[r²SCAN on HSE06 geometries] tetragonal SrTiO3 [I4/mcm], substitutional molybdenum impurity at the titanium site (MoTi), charge +1, spin 1/2, about C1 symmetry (remark: some of the distortion may be the host's own): total spin population on the Mo atoms = 0.61 electrons, total spin population on the O atoms = 0.17 electrons, total spin population on the Sr atoms = 0.01 electrons, total spin population on the Ti atoms = 0.21 electrons